reaction Ir(acac)(CO)2* → Ir(CH3C(O)CC(CH3)O)(CO)2* + H* on Ir(211) precovered with 7.7 O per nm², 1.82 nm² cell, acac: acetylacetonate by optB88-vdW//rev-vdW-DF2 (remark: the same calculation in rev-vdW-DF2 missed its lab check on clean surfaces' barriers; an adsorbed state may be short-lived; it may split as it lands) → intrinsic activation energy of the surface step, from the adsorbed reactant 1.23 eV
reaction TaCp(NH)(CO)* → TaCp(NH)* + CO* on N-terminated ε-TaN(10-11) by RPBE//rev-vdW-DF2 → intrinsic activation energy of the surface step, from the adsorbed reactant 1.06 eV
Me-amd_ads → CH3NC(CH3)NCH2_ads + H_ads on Co/Si-terminated CoSi2(110), Me-amd: N,N'-dimethylacetamidinate by RPBE//rev-vdW-DF2 → intrinsic activation energy of the surface step, from the adsorbed reactant 1.08 eV
reaction SiH3N(CH3)2* → SiH2N(CH3)2* + H* on Si-terminated C54-TiSi2(111) precovered with 3.9 (Cp) per nm², slab cell with a surface area of 1.82 nm² by RPBE//rev-vdW-DF2 (remark: it may split as it lands; the layer has a lower arrangement that the search missed; getting through the layer probably has a higher barrier; the reactant is unbound in this method, so this means little) → intrinsic activation energy of the surface step, from the adsorbed reactant 1.61 eV
MoO2I2* dissociation to MoOI2* + O* on I/Mo(110) with 5.3 I atoms/nm², slab cell with a surface area of 1.12 nm² by optB88-vdW//rev-vdW-DF2 (remark: the same calculation in rev-vdW-DF2 missed its lab check on clean surfaces' barriers; the layer rearranges into a higher form than its reference, and a lower one may exist; the barrier may be too high, as the path starts above the reactants' lowest state) → intrinsic activation energy of the surface step, from the adsorbed reactant 1.07 eV
reaction ZrBr3* → ZrBr2* + Br* on Al-terminated D023-ZrAl3(110) by rev-vdW-DF2 (remark: this method missed its lab check) → intrinsic activation energy of the surface step, from the adsorbed reactant 0.27 eV
reaction Rh(acac)(cod)* → Rh(acac)* + cod* on Rh(100), acac: acetylacetonate, cod: 1,5-cyclooctadiene by r2SCAN+rVV10//rev-vdW-DF2 (remark: the same calculation in rev-vdW-DF2 missed its lab check; only an estimate, as no saddle converged) → intrinsic activation energy of the surface step, from the adsorbed reactant 1.90 eV, ETS − E(gas-phase reactant) -2.10 eV
the reaction Al(CH2CHCH2)Cl* → AlCl* + CH2CHCH2* on Al-terminated NiAl(100) by optB88-vdW//rev-vdW-DF2 (remark: the same calculation in rev-vdW-DF2 missed its lab check; the saddle has no imaginary mode on a rigid slab; the barrier may be too low, as DFT didn't follow the whole path) → intrinsic activation energy of the surface step, from the adsorbed reactant 0.23 eV